First-principles data

compound, space group, case, functional, result
CsLaSTe, R3m, -1.2% biaxial strain in the (0001) plane, N12, ΔE vs. the undeformed cell 2.375 meV atom⁻¹; average in-plane stress (tensile positive) -0.755 GPa
ilmenite CdSnO3, "R-3, No. 148", +2.4% uniaxial strain along [1-100], DFT (PBEsol), ΔE vs. the undeformed cell 3.771 meV atom⁻¹; uniaxial normal stress (compression negative) 3.888 GPa
CaIr2In2, I4/mmm, +3% uniaxial strain along [001], SevenNet-0 (machine-learned potential), ΔE vs. the undeformed cell 4.421 meV atom⁻¹; uniaxial normal stress (compression negative) 2.191 GPa
BeHg4Se5, I-4, -0.8% biaxial strain in the (100) plane, DFT (PBEsol), ΔE vs. the undeformed cell 0.616 meV atom⁻¹; average in-plane stress (tensile positive) -0.475 GPa